## Bi3La5 (space group P6_3/mcm, no. 193)
r2SCAN+rVV10 results
E_f: -1.01 eV per atom